First-principles data

r²SCAN on r²SCAN+rVV10 geometries gives a surface Ru atom (bonded to H and 9 Ru, and to Si of the adsorbate; 1.1 Å below the adsorbate-free surface's top heavy atom) beside reacted SiH2(NEt2)2 (split into C8H20N2Si (on O and Ru) and 2 × H (on Ru)) on 0.25 ML O(hcp)/Ru(0001)-(2×2) (adsorbed at a surface density of 0.57 × 10¹⁴ per cm²) (remark: other products may be lower) a Ru Bader charge (ground state) of -0.04 e and a net Bader charge of the core-ionized ruthenium atom, core-hole charge included of -0.34 e.